First-principles data

- tetragonal Cl₁₀CsLiSn₄ [#97]: MACE-MPA-0 (machine-learned potential) frequency of the lowest Γ-point optical mode (negative values denote imaginary frequencies) -165.2 cm^-1